{"compound": "elementary step CH3CH2I(ad) → C2H5(ad) + I(ad) on acac-modified Mo(110) (ligand density 2.3 nm⁻²)", "system": "1.75 nm² cell, acac: acetylacetonate", "method": "optB88-vdW//rev-vdW-DF2", "remark": "not checked against measurements; the layer rearranges into a higher form than its reference, and a lower one may exist; the layer has a lower arrangement that the search missed", "ΔEr (each adsorbed species calculated separately) [eV]": -1.82}
{"compound": "splitting of CH3N(CH)CH* into CH3NCH* + CH* on the mixed aluminum/ruthenium-terminated RuAl(110) surface", "method": "r2SCAN+rVV10//rev-vdW-DF2", "remark": "not checked against measurements; the slab's lower magnetic state isn't used", "ΔEr (each adsorbed species calculated separately) [eV]": -1.34}
{"compound": "Si3H8* → SiH3SiHSiH3* + H* on Co/Si-terminated CoSi(100) with 0.6 iPr-dad per nm²", "system": "1.56 nm² cell, iPr-dad: 1,4-diisopropyl-1,4-diazabutadiene", "method": "optB88-vdW//rev-vdW-DF2", "remark": "not checked against measurements; an adsorbate has partly split; an adsorbed state may be short-lived; it may split as it lands", "ΔEr (each adsorbed species calculated separately) [eV]": -0.53}
{"compound": "the reaction CH3CHOH* → CH2CHOH* + H* on Pt(111)", "method": "rev-vdW-DF2", "remark": "not checked against measurements", "ΔEr (each adsorbed species calculated separately) [eV]": -0.17}
{"compound": "adsorbed CH3N(CH2)CH3 → adsorbed CH3N(CH2)CH2 + adsorbed H on θ-CuAl2(101) with Al/Cu termination", "method": "RPBE//rev-vdW-DF2", "remark": "not checked against measurements", "ΔEr (each adsorbed species calculated separately) [eV]": 0.52}
{"compound": "reaction H2* + Cl* → HCl* + H* on Ni/Si-terminated NiSi(010) (axes b < a < c)", "method": "r2SCAN+rVV10//rev-vdW-DF2", "remark": "not checked against measurements", "ΔEr (each adsorbed species calculated separately) [eV]": 0.81}
{"compound": "the reaction CH3CCH* → CH3CC* + H* on Co/Si-terminated CoSi2(110)", "method": "r2SCAN+rVV10//rev-vdW-DF2", "remark": "not checked against measurements", "ΔEr (each adsorbed species calculated separately) [eV]": 0.89}
{"compound": "Si0.5Ge0.5(100)-2×1 with one H saturating the dangling bond of each dimer atom", "system": "etch step (*Ge)2(*SiH)Ge• + SF4(g) → (*Ge)2(*SiH)GeF + SF3(g) (the dangling bond taking F from SF4), 1.22 nm² supercell", "method": "r2SCAN+rVV10", "remark": "not checked against measurements; a structure isn't fully relaxed; one random arrangement of the alloy", "E(separated products) − E(separated reactants) [eV]": -0.78, "energy required to desorb the volatile reaction product [eV]": 0.39}